Computed values

| formula | symmetry | method | electron effective mass [electron masses] |
|---|---|---|---|
| rhombohedral CIn4Cl6O | R3m | rVV10 | 0.86 |